diamond cubic Si (#227), Nb_i defect, overall spin moment 3 μB when the defect charge is +2, 2 μB when it is +1 by HISS (remark: from an extrapolated curve; such barriers missed their lab check, and real ones can be far lower) -> classical e⁻ capture barrier (CCD curve crossing, q_initial = +2) 1.78 eV